When BaGa5 (P6/mmm) is calculated with SevenNet-0 (machine-learned potential), the C44 is 1.41 GPa, the highest zone-center phonon frequency of the computed cell is 130.4 cm-1 and the Poisson's ratio (Hill) is 0.456.

We ran PET-OMat-S (machine-learned potential) on ordered GeS0.2Te0.8 (Cm) and found that its Voigt–Reuss–Hill shear modulus is 18.35 GPa, its Hill-averaged Young's modulus is 45.57 GPa, its Poisson's ratio (Hill) is 0.242, its longitudinal acoustic velocity (polycrystalline average) is 3.115 km s⁻¹, its speed of sound (shear waves, polycrystal) is 1.817 km s⁻¹ and its Debye characteristic temperature from elastic data is 199.9 K.

We ran r2SCAN+D3(BJ) on Ga4TeSe2S (Cm) and found that its calculated band-gap energy is 1.3 eV.

We ran WC on the (11-20) surface of LaAuGe (P63mc) (4.5 Å film) and found that its calculated band-gap energy is 0.0 eV.